First-principles data

compound  system  theory  remark  ⁶⁷Zn quadrupole coupling constant (C_Q) [MHz]  EFG tensor asymmetry
non-crystalline In-Zn oxide of metal composition In:Zn = 1:5  Zn atom (neighbours O at 1.96, 1.97 and 1.97 Å; H at 1.63 Å; nearest metal Zn at 2.86 Å; 1.63 Å from the defect) at interstitial H (charge -1; as H on metal; nearest metals Zn at 1.6 Å, In at 1.9 Å, Zn at 2.2 Å, Zn at 3.1 Å and In at 3.2 Å)  DFT-r2SCAN  such values missed their lab check; a learned potential made the glass; usually not the lowest form at this charge; includes a lasting rearrangement of the glass  15.4  0.82